First-principles data

Compound	Case	Functional	Remark	Result
bare monoclinic HfO2(001)	C atom (bonded to H, 2 C and Hf; one of 5 alike) of intact adsorbed HfCp(NMe2)3, coverage 0.95 per nm²	r²SCAN ΔSCF on r²SCAN+rVV10 geometries	not checked against measurements; the surface is metastable, as it has a lower form; partly dissociated, with a bond stretched by over 18%; a bond of the surface opens	carbon 1s core-electron binding energy shift (ΔCEBE) relative to C bonded to H, 2 C and Hf in tris(dimethylamino)cyclopentadienyl hafnium vapor -0.32 eV; initial-state part of the C 1s shift (relative to C bonded to H, 2 C and Hf in gaseous HfCp(NMe2)3) 0.64 eV; core-hole screening contribution to the C 1s shift relative to C bonded to H, 2 C and Hf in gaseous (C5H5)Hf(NMe2)3 -0.96 eV
Mo(110) surface with a 1/2 ML (2×1) oxygen overlayer in threefold sites	C atom (in C5HF6O2; bonded to 3 F and C; one of 2 alike) of reacted hexafluoroacetylacetone (enol) (split into C5HF6O2 (on Mo) and H (on O)), θ = 0.89 nm⁻²	PBEsol ΔSCF on r²SCAN+rVV10 geometries	not checked against measurements; other products may be lower	core-level C 1s binding-energy shift (relative to C bonded to 3 F and C in gaseous Hhfac, a mean over 2 such atoms, after adding the adsorbate-free surface's work function) -2.54 eV
OH/H-terminated Si(100)-(2×1) (one of each per dimer, all OH on the same side of the dimer row)	C atom (in a molecule with no bond to the surface; bonded to 2 N) of intact adsorbed 1,3-dimethylimidazol-2-ylidene, θ = 0.85 nm⁻²	HSE06 ΔSCF on r²SCAN+rVV10 geometries	not checked against measurements; the surface is metastable, as it has a lower form; at best metastable, as a reacted form is lower; less sure, as electrons probably drifted into a level that the hole pulls down	core-level C 1s binding-energy shift relative to C bonded to 2 N in gaseous IMe 0.35 eV
amorphous SiO2 with a surface OH density of 4.1 nm⁻²	C atom (in C5H15N2Si; bonded to 3 H and N; one of 4 alike) of the adsorbed product of the step O-H* + SiMe2(NMe2)2 → O-SiMe(NMe2)2* + CH4, θ = 0.69 nm⁻²	PBEsol ΔSCF on r²SCAN+rVV10 geometries	not checked against measurements; one small patch, and a learned potential made the glass; the surface is metastable, as it has a lower form; the product may have lower forms	C 1s XPS chemical shift vs. C bonded to 3 H and one N in gas-phase BDMADMS -0.15 eV
clean Ru(0001)	C atom (in C14H17Ru; bonded to H, 2 C and Ru, and to Ru of the surface; one of 2 alike) of the adsorbed product of the step Ru(EtCp)2 → C14H17Ru* + H* (Ru(EtCp)2 dissociates at a C-H bond of an ethyl's CH3), θ = 0.99 nm⁻²	r²SCAN ΔSCF on r²SCAN+rVV10 geometries	not checked against measurements; the product may have lower forms	core-level C 1s binding-energy shift (relative to C bonded to H, 2 C and Ru in gaseous Ru(EtCp)2, the lower in binding energy of 2 such, after adding the adsorbate-free surface's work function) 0.38 eV; initial-state part of the C 1s shift (relative to C bonded to H, 2 C and Ru in gaseous Ru(EtCp)2, the lower in binding energy of 2 such, after adding the adsorbate-free surface's work function) 2.50 eV; final-state (screening) part of the C 1s shift (relative to C bonded to H, 2 C and Ru in gaseous Ru(EtCp)2, the lower in binding energy of 2 such, after adding the adsorbate-free surface's work function) -2.12 eV
β-Si3N4(0001) slab terminated by 6.0 NH2 and 6.0 NH per square nanometer of surface	C atom (in a molecule with no bond to the surface; bonded to H, 2 C and Ru; one of 5 alike) of intact adsorbed (2,4-dimethylpentadienyl)(ethylcyclopentadienyl)ruthenium, θ = 0.67 nm⁻²	HSE06 ΔSCF on r²SCAN+rVV10 geometries	not checked against measurements	core-level C 1s binding-energy shift (relative to C bonded to H, 2 C and Ru in gaseous Ru(EtCp)(dmpd), a mean over 5 such atoms) -0.55 eV
amorphous Al2O3 with 7.2 F atoms/nm²	C atom (bonded to H, 2 C and Pt; one of 3 alike) of intact adsorbed Pt(MeCp)Me3, θ = 0.90 nm⁻²	r²SCAN ΔSCF on r²SCAN+rVV10 geometries	not checked against measurements; one small patch, and a learned potential made the glass; the surface is metastable, as it has a lower form	core-level C 1s binding-energy shift (relative to C bonded to H, 2 C and Pt in gaseous Pt(MeCp)Me3, a mean over 3 such atoms) 0.66 eV; initial-state part of the C 1s shift (relative to C bonded to H, 2 C and Pt in gaseous Pt(MeCp)Me3, a mean over 3 such atoms) 1.42 eV; final-state (screening) part of the C 1s shift (relative to C bonded to H, 2 C and Pt in gaseous Pt(MeCp)Me3, a mean over 3 such atoms) -0.76 eV
4H-SiC/SiO2 heterostructure formed on the polar faces	C atom (bonded to 4 Si at 1.86 to 1.93 Å; 2.1 Å from the defect's centre; 6.3 Å into the 4H-SiC from the interface at the Si face (0001) of 4H-SiC) at a Si vacancy (charge -2; 5.8 Å into the 4H-SiC from the interface at the Si face (0001) of 4H-SiC) in a stack	HSE06 ΔSCF	atoms' shifts narrowly missed their lab check; one small model of the interface	ΔEB(C 1s) relative to the same atom in the defect-free system -1.30 eV
clean monoclinic ZrO2(-111) surface	C atom (in C2H6N; bonded to 3 H and N; C-N 1.43 Å) of reacted Zr(NMe2)4 (split into C6H18N3Zr (on O and Zr) and C2H6N (on Zr)), θ = 0.75 nm⁻²	PBEsol ΔSCF on r²SCAN+rVV10 geometries	not checked against measurements; other products may be lower	ΔEB(C 1s) referenced to the mean of 8 C atoms bonded to 3 H and N in gas-phase TDMAZ -0.55 eV
bare Cu2O (111) substrate	C atom (in CH3; bonded to 3 H, and to O of the surface; one of 2 alike) of reacted AlMe3 (split into CH3Al (on O), CH3 (on O) and CH3CuO (with CuO from the slab, with no bond to the surface)), θ = 0.81 nm⁻²	r²SCAN ΔSCF on r²SCAN+rVV10 geometries	not checked against measurements; another termination may be more stable; the surface is metastable, as it has a lower form; includes a rearrangement of the slab; other products may be lower; less sure, as electrons probably drifted into a level that the hole pulls down	C 1s core-electron binding energy shift (ΔCEBE) relative to C attached to 3 H and Al in an isolated Al(CH3)3 molecule 1.76 eV; ΔEFS(C 1s) vs. C(3 H, Al) in AlMe3(g) -1.19 eV
C-type (bixbyite) In2O3(111) without adsorbates	C atom (bonded to O and 2 C, and to O of the surface) of intact adsorbed acetylacetone (enol), θ = 0.56 nm⁻²	r²SCAN ΔSCF on r²SCAN+rVV10 geometries	not checked against measurements; at best metastable, as a reacted form is lower	C 1s binding energy shift vs. gas-phase acetylacetone (reference C bonded to O and 2 C, bond lengths to non-H atoms 1.31, 1.38 and 1.49 Å) -0.04 eV; initial-state part of the C 1s shift (relative to C bonded to O and 2 C in gaseous Hacac, 1.31, 1.38 and 1.49 Å from its heavy neighbours) 1.06 eV; final-state (screening) part of the C 1s shift (relative to C bonded to O and 2 C in gaseous Hacac, 1.31, 1.38 and 1.49 Å from its heavy neighbours) -1.10 eV
(2×2) phase of fcc-site O on Ir(111) at 1/4 ML coverage	C atom (bonded to 3 F and C; one of 2 alike) of intact adsorbed hexafluoroacetylacetone (enol), θ = 0.98 nm⁻²	PBEsol ΔSCF on r²SCAN+rVV10 geometries	not checked against measurements; a bond of the surface opens	core-level C 1s binding-energy shift (relative to C bonded to 3 F and C in gaseous Hhfac, a mean over 2 such atoms, after adding the adsorbate-free surface's work function) -1.65 eV